Simulation summary

According to HSE, Zn3MnSe4 (I-42m) has a theoretical band gap of 2.49 eV.

At the r²SCAN level, Y6IrGe2 (P-62m) shows a theoretical band gap of 0.00 eV.

According to HSE, KB5O6(OH)4·2H2O (Aea2) has a theoretical band gap of 7.57 eV.

At the HSE level, Na3Ca2OsO6 (C2/m) shows a theoretical band gap of 2.95 eV.